DFT results

Q: What does r2SCAN+rVV10 give for the reaction C8H11O3Si* + H* → C8H12O3Si at a full inhibitor layer of trimethoxy(phenyl)silane (bound by SiPh(OMe)3 + H* → SiC8H11O2* + CH4O; 2.5 per nm²) on a-HfO2 with a surface OH coverage of 6.7 per nm² (simulation cell cross-section 1.19 nm²) (remark: this method missed its lab check on layers' densities and losses; an unconfirmed saddle; one patch of a glass that a learned potential made)?
A: The activation barrier is 1.23 eV.

Task: estimate the optB88-vdW//r2SCAN+rVV10 result for the reaction LaCp3 → C15H14La* + H* (by C-H scission, with the H going to the surface's N; LaCp3 = tris(cyclopentadienyl)lanthanum) on bare TiN(100) slab (simulation cell cross-section 1.16 nm²) (remark: r2SCAN+rVV10 missed its lab check on barriers).
Answer: transition-state energy relative to the adsorbed state 0.89 eV and transition-state energy relative to the separated reactants -0.41 eV